DFT results

Formula & Symmetry & Case & Functional & Result & measured \\
\hline
aluminum orthoniobate (AlNbO$_4$) & P-4m2 & external pressure of 10 GPa & GGA-PBE & lattice parameter along the a axis 3.363 Å; unit-cell edge length c 5.074 Å; density ρ 5.320 g/cm^3; avg. NN distance r$_{NN}$ 1.895 Å; shortest O nearest-neighbour distance 1.892 Å; d$_{max}$ from O to its first coordination shell 1.899 Å & - \\
CsKMgSe2 & P-4m2 & at 4.5 GPa & r²SCAN & lattice parameter along the a axis 4.634 Å; unit-cell edge length c 6.997 Å; density ρ 3.915 g/cm^3; avg. NN distance r$_{NN}$ 2.871 Å; shortest K nearest-neighbour distance 3.241 Å; d$_{max}$ from K to its first coordination shell 3.277 Å & - \\
FePtPdNi & Pmmm & external pressure of 8 GPa & GGA-PBE & lattice parameter along the a axis 3.623 Å; b lattice parameter 3.798 Å; unit-cell edge length c 3.821 Å; density ρ 13.14 g/cm^3; avg. NN distance r$_{NN}$ 2.625 Å; shortest Ni nearest-neighbour distance 2.625 Å & - \\
GeSi$_{13}$ & R3m & (0001) in-plane biaxial strain of -1% & GGA-PBE & lattice parameter along the a axis 3.842 Å; unit-cell edge length c 66.75 Å; density ρ 2.555 g/cm^3; avg. NN distance r$_{NN}$ 2.359 Å; shortest Si nearest-neighbour distance 2.356 Å; d$_{max}$ from Si to its first coordination shell 2.420 Å & - \\
ordered GaP$_{0.5}$As$_{0.5}$ & Pmn2$_1$ & (001) in-plane biaxial strain of -2% & r²SCAN & lattice parameter along the a axis 3.854 Å; b lattice parameter 7.706 Å; unit-cell edge length c 5.642 Å; density ρ 4.862 g/cm^3; avg. NN distance r$_{NN}$ 2.364 Å; shortest Ga nearest-neighbour distance 2.343 Å & - \\
zinc-blende ZnS & - & external pressure of 1.5 GPa & GGA-PBE & lattice parameter along the a axis 5.414 Å; density ρ 4.079 g/cm^3; avg. NN distance r$_{NN}$ 2.344 Å; shortest S nearest-neighbour distance 2.344 Å; d$_{max}$ from S to its first coordination shell 2.344 Å; volumetric change -2.063 % & ZnS (cubic (-43m), F-43m) at ambient pressure: density = 4.087 g/cm³ (single crystal); ZnS (zincblende, F-43m) at ambient pressure: a = 5.405 Å \\
VMoGe$_4$ & Pmc2$_1$ & - & r²SCAN & lattice parameter along the a axis 3.419 Å; b lattice parameter 8.565 Å; unit-cell edge length c 6.320 Å; density ρ 7.849 g/cm^3; avg. NN distance r$_{NN}$ 2.573 Å & - \\
YAl$_5$N$_6$ & P-3m1 & external pressure of 12 GPa & r²SCAN & lattice parameter along the a axis 2.918 Å; unit-cell edge length c 14.37 Å; density ρ 4.825 g/cm^3; avg. NN distance r$_{NN}$ 2.045 Å; shortest N nearest-neighbour distance 2.010 Å; d$_{max}$ from N to its first coordination shell 2.270 Å & - \\